compound, symmetry, method, result
Ba2SrPuO6, P21/c, r2SCAN, "calculated smallest direct band-gap energy E_g,dir 0.91 eV; calculated energy gap including spin-orbit interaction 0.81 eV"
La4CoGe, C2/c, r2SCAN, cell volume per atom 29.5 Å³ per atom
hexagonal Sn₃PtCa₃Ge₂, P6̄2m, r2SCAN, shear modulus G 16.4 GPa; tensile modulus 45.1 GPa; Poisson coefficient 0.38; ρ 6.35 g/cm^3; bulk modulus B 62.3 GPa; elastic anisotropy index Aᵁ 7.2
triclinic CsTl₂C₂O₆, P1̄, r2SCAN, calculated E_g 0.00 eV
ZrRhPdZn, I-4m2, r2SCAN, number of electrons in occupied 3d states per Zn atom 10; normalized first moment of the occupied Zn 3d projected density of states about E_F -7.37 eV
GeS, P212121, r2SCAN, m_e*[001] 0.20 m_0; m_e* along b 0.46 m_0; effective mass of electrons along the crystallographic a axis 0.94 m_0
tetragonal Ga₂ZnRh₃, P4/mmm, r2SCAN, interband contribution to ε_2 at 3 eV 13; interband contribution to ε_2 at 5 eV 4.5
LaPdPtIn, P63mc, r2SCAN, density of states at the Fermi energy including spin-orbit interaction 0.49 per eV per atom
rhombohedral OsAgCa₂O₆, R3, r2SCAN, calculated energy gap including spin-orbit interaction 0.00 eV
rhombohedral ZrPu₃Li₄Se₈, R3̄m, HSE06, calculated E_g 0.00 eV
RhIrSi, F-43m, r2SCAN, mean net atomic charge of Rh from Bader analysis -0.46 e; mean net atomic charge of Ir from Bader analysis -1.11 e; mean net atomic charge of Si from Bader analysis 1.57 e
Na3MnSc2S6, C2/m, HSE06, calculated E_g 0.67 eV
monoclinic NiAgCaF₆, C2/c, r2SCAN+U, "B/G 2.94; P-wave velocity V_P 4.73 km s⁻¹; transverse wave speed c_T 2.29 km s⁻¹; Debye sound velocity v_D 2.57 km s⁻¹; characteristic Debye temperature Θ 321 K; κ_L,min 0.91 W/(m·K)"
PON3H6, P21/c, r2SCAN+rVV10, E_f -0.69 eV atom⁻¹
tetragonal AlPt₂CaSi, I4̄m2, r2SCAN, "ω_p 5.92 eV; √⟨v_F²⟩ 7.64 ×10⁵ m/s; interconnect figure of merit ρλ 11.0 ×10⁻¹⁶ Ω m²; ħω_p,min 4.16 eV; largest intraband plasma frequency 6.63 eV; ρ × λ (best axis) 8.82 ×10⁻¹⁶ Ω m²"
Na5Cr3F14, P21/c, r2SCAN+U, energy above the convex hull 6 meV atom⁻¹; ρ 3.30 g/cm^3